{"compound": "CsLiTiCl6", "space_group": "P312", "method": "r²SCAN+rVV10", "volume [Å³ per atom]": 29.8}